DFT results

crystal  symmetry  case  theory  remark  isotropic ⁹⁵Mo hyperfine coupling a [MHz]  axial ⁹⁵Mo hyperfine coupling b (A∥ = a + 2b) [MHz]
wurtzite ZnO  P63mc  substitutional Mo on the Zn site (MoZn), charge +3, spin 1/2, about Cs symmetry, nucleus: Mo with 5 O at 1.79 to 2.16 Å, part of the defect and with the most spin  HSE06  transition-metal guests' couplings missed their lab check; the orbital term is left out, and may be large  91.2  34.8